First-principles data

At the DD-PBE0 on HSE06 geometries level, the (Ca_Al–Zr_Al) defect complex in corundum (Al₂O₃) (charge -1, spin 1/2, about C3 symmetry, nucleus: Zr with 6 O at 2.07 to 2.14 Å, part of the defect and with the most spin) (remark: not checked against measurements) shows a ⁹¹Zr nuclear quadrupole coupling constant (NQCC) of 9.42 MHz. According to HSE06 hybrid DFT, the (Hf_Y–V_Y) defect complex in bixbyite Y₂O₃ (charge -1, spin 1/2, on the Y site with 6 O at a mean 2.28 Å and the Y site with 6 O at a mean 2.28 Å, about C1 symmetry, nucleus: O with 4 Y at 2.27 to 2.37 Å, 2.76 Å from the atom with the most spin) (remark: this charge is never the stable one) has a l = 1 component of the spin population in the atom's PAW sphere of 0.038 electrons. At the transition-state theory on RPBE//r2SCAN+rVV10 level, the etch step (*C)2(*CH)CH + HCl(g) → (*C)(*CH)CHCl + *CH (HCl breaking the C-C back bond) on diamond(100)-(2×1), with one H on each dimer atom (1.01 nm² cell) (remark: r2SCAN+rVV10 missed its lab check on barriers) shows a base-10 logarithm of the reaction rate in s⁻¹ per unoccupied site, starting from the gaseous reactant at 1 Torr and 25 °C of -71.9, a base-10 logarithm of the reaction rate in s⁻¹ per unoccupied site, starting from the gaseous reactant at 1 Torr and 250 °C of -39.9 and a base-10 logarithm of the reaction rate in s⁻¹ per unoccupied site, starting from the gaseous reactant at 1 Torr and 600 °C of -22.9. At the ωB97X-D3(BJ) level, the gas-phase oxidative addition MoCp2 + GeH4 → MoH(GeH3)Cp2 (remark: spin-contaminated) shows a Δ‡S at 298 K and 1 bar (singlet PES, referenced to separated reactants) of -130.9 J/(mol K) and a ΔZPVE from the separated reactants to the singlet TS of 4.2 kJ mol⁻¹. According to r2SCAN+rVV10, (0001)-oriented wurtzite Al₀.₆₇Sc₀.₃₃N between short-circuited titanium-terminated TiN(111) electrodes (8 cation planes thick, ordered alloy with zigzag chains of the rarer cation, rock-salt TiN strained to fit the film, abrupt single-domain model, with 1/3 H added for each outermost cation at its top interface, polarized away from the top interface, at the interface that the polarization points toward) (remark: not checked against measurements; the electrode is strained by up to 5.6%) has an area-normalised count of contacts from film scandium to electrode titanium of 25.3 per nm², a shortest contact distance between film Sc and electrode Ti atoms of 2.78 Å, an average contact length d_avg from scandium in the film to titanium in the electrode of 3.68 Å, an area-normalised count of contacts from film aluminum to electrode titanium of 21.7 per nm², a shortest contact distance between film Al and electrode Ti atoms of 3.00 Å and an average contact length d_avg from aluminum in the film to titanium in the electrode of 3.02 Å. According to ωB97M-V/SMD//B3LYP-D4, Al–N bond cleavage in AlCl₂(H₂O)-NH₂ (a cluster model of AlN) by OH⁻ in aqueous solution (3 further explicit waters, etchant at 1 mol/L, hydrolysis) (remark: this method missed its lab check; the metal has fewer neighbors than in many solids, so may react far more easily than its film; the metal may hold too few waters; ωB97M-V's barriers on metals are below measured ones) has a gas-phase electronic term ΔE‡_gas of the Gibbs energy of activation at 25 °C of 39.1 kJ mol⁻¹, a continuum solvation component of the Gibbs free energy barrier at 25 °C of 0.6 kJ mol⁻¹, a ΔZPVE term in ΔG‡ (25 °C) of -8.5 kJ mol⁻¹, a thermal enthalpy contribution to the Gibbs free energy of activation at 25 °C of 1.0 kJ mol⁻¹ and a contribution of the entropy of activation to ΔG‡ at 25 °C (−TΔS‡) of -2.6 kJ mol⁻¹. According to r2SCAN+rVV10, an antiparallel bilayer of WGe2N4 in AbBcBbA AcCbCcA stacking (sites lettered from the bottom, anions in capitals) (remark: not checked against measurements) has a ΔE vs. AbBcBbA BaAcAaB stacking of 104.69 meV per unit cell and a perpendicular distance between facing atomic planes of neighbouring layers of 3.397 Å. According to r2SCAN-D4/SMD//B3LYP-D4, rupture of the Si-N bond of Si(OH)₃-NHSi(OH)₃ (cluster model of silicon nitride) in aqueous solution by the anion HO₂⁻ with its O-O bond kept (3 further explicit waters, etchant at 1 mol/L, associative path) (remark: this method missed its lab check; the change with temperature is unreliable; ωB97M-V's Si-N barriers are far below those from measured etch rates) has a log10 k (Eyring, per bond, k in s⁻¹, 80 °C, 1 M etchant) of 6.6. According to optB88-vdW//rev-vdW-DF2, H2O adsorbed on Rh(111) precovered with 2.5 Me-amd per nm² (1.57 nm² cell, Me-amd: N,N'-dimethylacetamidinate) (remark: the same calculation in rev-vdW-DF2 missed its lab check on clean surfaces) has an energy of adsorption (negative = exothermic) of -0.63 eV. At the HSE06 band edges on the r2SCAN+rVV10 line-up level, a shorted capacitor of polar (Pca21) HfO2 (001) between Ti-ended TiB2(0001) electrodes (8 cation planes thick, AlB2-type TiB2 strained to fit the film, abrupt single-domain model, polarization counted from cubic fluorite) (remark: this method missed its lab check) shows an electron barrier Φ_e at the interface with negative bound polarization charge of 1.51 eV, an electron Schottky barrier height with polarization pointing toward the interface of 1.08 eV, a hole barrier height for polarization directed away from the interface of 4.60 eV and a hole barrier height for polarization directed toward the interface of 5.03 eV. At the HISS level, the near-interfacial Pt_Si defect with H incorporated in Si₃N₄-on-Si(001) (3.9 Å into the Si from interface 1) (remark: one site in one model; not checked against measurements) shows a hydrogen binding energy referenced to the free atom for a Fermi level at the silicon conduction band edge (positive when bound) of 2.47 eV. According to HSE06 on r2SCAN geometries, a Zn atom (bonded to 4 O at 1.93 to 2.13 Å) in amorphous In-Zn-O with In:Zn = 2:1 (defect-free, quenched sample 5) (remark: such values missed their lab check; a learned potential made the glass) has a ⁶⁷Zn quadrupolar coupling constant C_Q of -21.7 MHz.